Simulation summary

clean Ru(0001), band of the rock of CH3 bonded to Al (2 modes per cell) at the reacting site before the step AlMe2* → AlMe* + Me* (earlier: AlMe3 monomer dissociates at its bond to Me), 1.0 nm² supercell by rev-vdW-DF2 (remark: not checked against measurements; one Me had left the Al atom beforehand, which the equation doesn't show; other bonds also changed, which the equation doesn't show) => integrated IR absorption intensity per cell, polarised along the surface normal 0.0 km/mol
α-cristobalite SiO2(101) with 4.9 single silanols per nm², band of the Hf-O stretch of OH bonded to Hf (the highest in wavenumber of 3 such; one mode per cell) at the reacting site before the step Hf-O-H* + AlMe3 → Hf-O-AlMe2* + CH4 (earlier: HfCl4 binds at O-H and loses Cl as HCl, then H2O replaces the grafted group's Cl with OH, releasing HCl (three times)), 1.6 nm² cell by rev-vdW-DF2 (remark: not checked against measurements; less sure, as it couples to atoms that were held) => integrated IR absorption intensity per cell, polarised along the surface normal 37 km/mol
β-Si<sub>3</sub>N<sub>4</sub>(0001) with NH<sub>2</sub> and NH coverages of 6.0 and 6.0 nm⁻², band of the twist of NH2 bonded to Hf and Si (one mode per cell) at the reacting site after the step N-H* + Hf(NEtMe)4 → N-Hf(NEtMe)3* + HNEtMe, 1.5 nm² supercell by PBEsol (remark: not checked against measurements; the product may have lower forms) => integrated IR absorption intensity per cell, polarised along the surface normal 1.6 km/mol
amorphous InGaZnO4 with 6.9 OH per nm², band of the bend of OH bonded to Ga and In (the 3rd highest in wavenumber of 3 such; one mode per cell) at the reacting site after the step O-H* + MoO2Cl2 → O-MoO2Cl* + HCl, 1.2 nm² cell by PBEsol (remark: not checked against measurements; one small patch, and a learned potential made the glass; the product may have lower forms) => integrated IR absorption intensity per cell, polarised along the surface normal 4.0 km/mol
clean Ir(111), band of the antisymmetric deformation of CH3 bonded to N (the higher in wavenumber of 2 such; 2 modes per cell) at the reacting site before the step SiMe3* → SiMe2* + Me* (earlier: SiMe3(NMe2) dissociates at its bond to NMe2), 1.0 nm² supercell by rev-vdW-DF2 (remark: not checked against measurements) => integrated IR absorption intensity per cell, polarised along the surface normal 1.0 km/mol
clean Mo(110), band of the up-and-down vibration of H bonded to three Mo (mixed with the in-plane vibration of H bonded to three Mo; one mode per cell) at the reacting site after the step aniline → NHPh* + H* (aniline dissociates at a bond to H), 1.1 nm² supercell by PBEsol (remark: not checked against measurements; the product may have lower forms) => integrated IR absorption intensity per cell, polarised along the surface normal 0.3 km/mol
clean Si(001)-2×1, band of the Si-Si stretch of SiH2 bonded to C and Si (mixed with the motion of the slab's own bonds; one mode per cell) at the reacting site after the step SiH3CH3(g) → SiH2CH3* + H* (at the two atoms of one dimer (bare Si and bare Si)), 2.4 nm² cell by PBEsol (remark: not checked against measurements; the product may have lower forms) => integrated IR absorption intensity per cell, polarised along the surface normal 0.6 km/mol
HfO<sub>2</sub>(-111) (monoclinic, hydroxylated, terminal OH 2.3/nm², bridging OH 2.3/nm²), band of the rock of CH2 bonded to C and Si (mixed with the rock of CH2 bonded to two C; the lower in wavenumber of 2 such; one mode per cell) at the reacting site after the step O-H* + Si(nPr)Cl3 → O-Si(nPr)Cl2* + HCl, 1.3 nm² supercell by PBEsol (remark: not checked against measurements; the product may have lower forms; rough, from few k-points) => in-plane IR intensity per cell (x + y) 43 km/mol
(OH + H)/AlN(10-10) at full coverage (one OH atop each surface Al, one H atop each surface N), band of the bend of NH bonded to three Al (the lower in wavenumber of 2 such; one mode per cell) at the reacting site before the step O-H* + HfCl4 → O-HfCl3* + HCl, 0.9 nm² supercell by HSE06-D3(BJ) (remark: not checked against measurements; this method's intensities are noisy here, and weak ones by twofold or more) => integrated IR absorption intensity per cell, polarised along the surface normal 1.1 km/mol
H-terminated diamond(111) (one H per surface C atom), band of the antisymmetric N-C stretch of CH3 bonded to N (mixed with the rock of CH3 bonded to N; 3 modes per cell) at the reacting site after the step C-H* + Hf(NMe2)4 → C-Hf(NMe2)3* + HNMe2, 0.9 nm² supercell by rev-vdW-DF2 (remark: not checked against measurements; the product may have lower forms) => integrated IR absorption intensity per cell, polarised along the surface normal 1.4 km/mol
hydroxyl-covered (0001) face of alpha-Al<sub>2</sub>O<sub>3</sub> with 15.3 bridged OH groups/nm², band of the bend of OH bonded to two Al (the lower in wavenumber of 2 such; 2 modes per cell) at the reacting site before the step O-H* + RuCp2 → O-Ru(C5H5)* + CpH, 1.4 nm² supercell by rev-vdW-DF2 (remark: not checked against measurements; less sure, as it couples to atoms that were held) => integrated IR absorption intensity per cell, polarised along the surface normal 3.3 km/mol
uncovered InP(110), band of the Mo-P stretch of P bonded to three In and Mo (mixed with the motion of the slab's own bonds; one mode per cell) at the reacting site after the step MoO2Cl2 → MoO2Cl* + Cl*, 1.5 nm² supercell by PBEsol (remark: not checked against measurements; the product may have lower forms; rough, from few k-points) => in-plane IR intensity per cell (x + y) 200 km/mol